- monoclinic BiCdInBr2Cl4 [C2, No. 5]: PET-OMAD-S (machine-learned potential) ΔHf -0.96 eV per atom
- rhombohedral CuSiO3 (copper(II) metasilicate) [R-3, No. 148]: WC net magnetization 0.20 μ_B/atom
- tetragonal TiAg2BeS4 [I-42m, No. 121], uniaxially strained by -2% along [100]: PBEsol minimum optical phonon frequency ω_min at the Γ point (imaginary modes negative) 44.57 cm-1
- Hf3S2Se3Te [P3m1]: HSE06+D3(BJ) ΔHf -1.54 eV per atom